1. 2H-molybdenum diselenide (P63/mmc, #194), substitutional Sb on the Mo site (Sb_Mo): r2SCAN+rVV10 (remark: the spin is unsure) local magnetic moment on the Sb atom in charge state -2, within its PAW sphere 0.07 μB